Mg5NiAu6 (Immm) by r2SCAN -> resistivity–mean free path product along the worst axis 12.9 ×10⁻¹⁶ Ω m²
Co2IrPt (R-3m) by r2SCAN -> ε″ (interband, 0.5 eV) 79, ε″ (interband, 0.75 eV) 69, ε″ (interband, 1 eV) 57, ε″ (interband, 1.25 eV) 45, ε″ (interband, 1.5 eV) 37, ε″ (interband, 2 eV) 27
Y3RuAl3 (C2/m) by r2SCAN -> volume 22.8 Å³ per atom
Au3GaBi2 (Imm2) by r2SCAN -> number of electrons in occupied 5d states per Au atom 9.6, occupied Au 5d band centre relative to EF -4.84 eV, number of electrons in occupied 4s states per Ga atom 1.5, occupied Ga 4s band centre relative to EF -6.31 eV, number of electrons in occupied 4p states per Ga atom 2.2, occupied Ga 4p band centre relative to EF -3.96 eV
Ca3Pt4Ga2 (C2/m) by r2SCAN -> plasma frequency 4.17 eV, root-mean-square Fermi velocity 5.94 ×10⁵ m/s, ρλ 18.4 ×10⁻¹⁶ Ω m², minimum plasma frequency 2.22 eV, largest principal plasma frequency 5.92 eV, ρλ product along the best axis 10.2 ×10⁻¹⁶ Ω m²
ZrVFe (Amm2) by r2SCAN -> plasma frequency 1.72 eV, root-mean-square Fermi velocity 1.70 ×10⁵ m/s, ρλ 30.2 ×10⁻¹⁶ Ω m², minimum plasma frequency 0.65 eV, largest principal plasma frequency 2.25 eV, ρλ product along the best axis 18.9 ×10⁻¹⁶ Ω m²
EuGeN2 (I-42d) by r2SCAN -> ΔHf -0.72 eV per atom
Sc3HfRh2 (Pmc21) by r2SCAN -> real relative permittivity (n² − k²) at 633 nm 2.7, imaginary part of the dielectric function at 633 nm 18
SrH4P2O6 (P-1) by r²SCAN + SOC -> valence-band spin-splitting energy 0.00 meV, spin-splitting coefficient αVB 0.00 eV Å, conduction-band spin splitting 0.00 meV, k-linear conduction-band spin-splitting coefficient 0.00 eV Å
Cs2PbZrO4 (Pmmn) by r2SCAN -> number of electrons in occupied 4d states per Zr atom 2.1, Zr 4d-band center vs. VBM (occupied states) -2.16 eV, number of electrons in occupied 2p states per O atom 5.0, O 2p-band center vs. VBM (occupied states) -1.52 eV
K4InO3 (P-1) by r2SCAN -> effective mass of electrons 0.77 m₀
Ni3In4 (C2/m) by r2SCAN -> number of electrons in occupied 3d states per Ni atom 8.9, occupied Ni 3d band centre relative to EF -1.66 eV, number of electrons in occupied 5s states per In atom 1.2, occupied In 5s band centre relative to EF -5.53 eV, number of electrons in occupied 5p states per In atom 2.1, occupied In 5p band centre relative to EF -3.41 eV